[PBEsol] P21/c HfO2 with 12.5% of the cations replaced by Al, charge-balanced by O vacancies at 3.12% site concentration, no applied stress, one SQS realization with cell contents Hf28Al4O62 (remark: not checked against measurements): mean optical permittivity = 4.79
[r2SCAN] amorphous InGaZnO4 with a low mass density of 5.53 g cm⁻³, O atom (bonded to 4 In at 2.08 to 2.34 Å), quenched, defect-free, sample ID 1 (remark: such values missed their lab check; a learned potential made the glass): quadrupole coupling C_Q of ¹⁷O = 2.40 MHz, field-gradient asymmetry η = 0.15
[TASK] alpha-molybdenum disilicide (remark: not checked against measurements): product ρλ of resistivity and mean free path (constant mean free path, along a) = 66.2 ×10⁻¹⁶ Ω m², product ρλ of resistivity and mean free path (constant mean free path, along c) = 53.0 ×10⁻¹⁶ Ω m², product ρλ of resistivity and mean free path (constant mean free path, averaged over directions) = 61.1 ×10⁻¹⁶ Ω m²
[r2SCAN] interstitial O in amorphous In-Ga oxide (In:Ga = 2:1), charge -2, as an oxide ion, with O bonded to Ga at 1.90 Å, In at 2.16 Å, In at 2.18 Å, In at 2.47 Å (remark: a learned potential made the glass): highest harmonic wavenumber of the defect's atoms, with the host held = 580 cm-1, Bader charge of that O = -1.32 e
[LAK on r²SCAN geometries] amorphous In-Zn oxide (In:Zn = 1:3), O atom (bonded to 2 In and 1 Zn; 3.27 Å from the defect) at interstitial H (charge -1; as a hydroxyl; nearest metals Zn at 2.2 Å, In at 2.4 Å, Zn at 2.5 Å, In at 2.6 Å and Zn at 2.6 Å) (remark: such values missed their lab check; a learned potential made the glass; it may ionize in a larger cell; metals trap two of the electrons, and in HSE06 such forms are almost never as stable as charge +1; includes a lasting rearrangement of the glass): quadrupole coupling C_Q of ¹⁷O = 4.94 MHz
[r²SCAN+rVV10//rev-vdW-DF2] dissociation step Al(C2H5)3(a) → Al(C2H5)2(a) + C2H5(a) on the Al-terminated RuAl(100) slab with extra Al preadsorbed at an areal density of 14.9 nm⁻², 1.07 nm² surface supercell (remark: the same calculation in rev-vdW-DF2 missed its lab check on clean surfaces' barriers; an adsorbed state may be short-lived; the layer is metastable; no saddle, as the path falls straight to the products): energy of the proposed path's top above the adsorbed reactant = 0.03 eV
[r2SCAN] amorphous InGaZnO_x (In/Ga/Zn molar ratio 2/1/1), O atom (bonded to 1 In, 1 Ga and 1 Zn; to 2 In, 1 Ga and 1 Zn without the defect; 2.62 Å from the defect) at an O vacancy holding one H (charge -1; as H on metal; the missing O was bonded to 1 In, 1 Ga and 1 Zn; nearest metals In at 2.2 Å, In at 2.6 Å, Ga at 3.3 Å, Zn at 3.6 Å and Ga at 3.8 Å) (remark: such values missed their lab check; a learned potential made the glass; it may ionize in a larger cell; metals trap two of the electrons, and in HSE06 such forms are almost never as stable as charge +1; includes a lasting rearrangement of the glass): quadrupole coupling C_Q of ¹⁷O = 6.20 MHz, field-gradient asymmetry η = 0.42
[r2SCAN] amorphous indium zinc oxide with an atomic In:Zn ratio of 1:2, Zn atom (bonded to 4 O; 3.57 Å from the defect) at an O vacancy holding one H (charge +1; as H on metal; the missing O was bonded to 1 In and 3 Zn; nearest metals Zn at 1.6 Å, Zn at 2.3 Å, In at 2.3 Å, Zn at 2.9 Å and Zn at 3.6 Å) (remark: such values missed their lab check; a learned potential made the glass; includes a lasting rearrangement of the glass): quadrupole coupling C_Q of ⁶⁷Zn = 24.0 MHz, field-gradient asymmetry η = 0.38
[PBE0-D3(BJ)//ωB97X-D3(BJ)] the gas-phase dissociative ionization e⁻ + AlCl2(dmae) → AlCl2⁺ + dmae + 2 e⁻, dmae: 2-dimethylaminoethoxo (remark: not checked against measurements): thermochemical threshold energy at 0 K = 13.74 eV
[CCSD(T)//ωB97X-D3(BJ)] Y(SH)3 → Y(SH)2 + SH (gas phase) (remark: not checked against measurements): bond dissociation energy at 0 K = 4.10 eV
[PBEsol on HSE06 geometries] β-silicon nitride in P63/m, substitutional Ta on the Si site, charge 0, spin 1/2, about Cs symmetry, nucleus: N with 2 Si at 1.69 to 1.71 Å and 1 Ta at 1.94 Å, 1.94 Å from the atom with the most spin, mean of 2 alike: isotropic ¹⁴N hyperfine coupling a = -0.57 MHz, axial ¹⁴N hyperfine coupling b (A∥ = a + 2b) = 1.06 MHz, quadrupole coupling eQVzz/h of ¹⁴N = 0.99 MHz, net spin on the atom (in its Voronoi cell) = 0.042 electrons
[ωB97M-V//ωB97X-D3(BJ)] gaseous WH2F2, name: difluorodihydridotungsten (remark: the singlet is spin-contaminated, so the true gap may differ much; a ground state's spin is unsure): electronic energy of the singlet relative to the triplet = 0.00 eV
[HSE06] alpha-quartz SiO2 in P3221, interstitial Zn, in the lowest form on its migration path (remark: a rival form or path lies close; not checked against measurements): relaxation volume (charge 0) = 26.0 Å³
[HSE06 on r²SCAN geometries] amorphous indium zinc oxide with an atomic In:Zn ratio of 1:1, Zn atom (bonded to 4 O at 1.92 to 2.12 Å), quenched, defect-free, sample ID 2 (remark: such values missed their lab check; a learned potential made the glass): quadrupole coupling C_Q of ⁶⁷Zn = 21.7 MHz
[DD-PBE0 on HSE06 geometries] hafnium oxide in Pca21, Hf monovacancy, q = -3, S = 1/2, approximately C1 symmetry (remark: this charge is never the stable one; the electron may be partly the host's own): net spin on all the Hf atoms = -0.02 electrons, net spin on all the O atoms = 1.02 electrons
[r2SCAN] amorphous InGaZnO_x (In/Ga/Zn molar ratio 1/3/6), Zn atom (bonded to 4 O; 3.76 Å from the defect) at an O vacancy holding two H (charge +2; as one H on metal and a hydroxyl; the missing O was bonded to 1 In, 1 Ga and 2 Zn; nearest metals Ga at 1.9 Å, Zn at 2.0 Å, Zn at 2.2 Å, In at 3.1 Å and Ga at 3.5 Å) (remark: such values missed their lab check; a learned potential made the glass): quadrupole coupling C_Q of ⁶⁷Zn = -17.0 MHz, field-gradient asymmetry η = 0.58